DFT results

Calculations on a (10-10)-oriented slab of S1 Zr1 (thickness ~12 Å, Se replacing the outermost S atoms) with PBEsol yield an E$_{vac}$ − E$_F$ of 3.90 eV.
Calculations on the (100) surface of SrSnP (space group P4/nmm) (10.8 Å film) with r2SCAN yield an E$_{vac}$ − E$_F$ of 3.58 eV.
Calculations on a (110) film of NiPd (about 8 Å thick ({100} on the underlying cubic axes), with Cu for the outermost Ni) with r2SCAN yield an E$_{vac}$ − E$_F$ of 4.80 eV.
Calculations on the (10-10) surface of MgPdO2 (space group R-3m) (3.5 Å film) with LDA yield an E$_{vac}$ − E$_F$ of 5.18 eV.
With PBE, we obtain for Mg1 N2 Ru1(11-20) surface (space group R3m, #160) (6.5 Å thick film) an E$_{vac}$ − E$_F$ of 3.87 eV.
With PBEsol, we obtain for Ge2 Ru2 Th1(100) surface (space group I4/mmm, #139) (8.5 Å thick film) an E$_{vac}$ − E$_F$ of 4.29 eV.
Calculations on In(001) surface (space group Im-3m, #229) (13.3 Å thick film) with r2SCAN yield an E$_{vac}$ − E$_F$ of 3.91 eV. Experiment gives In (I4/mmm) a work function of 4.2 eV (clean surface in vacuum).
Calculations on the (0001) surface of trigonal Te (space group P3121) (10.0 Å film) with r2SCAN yield an E$_{vac}$ − E$_F$ of 4.64 eV. As measured, Te (P3121) has a work function of 4.73 eV (thermal work function).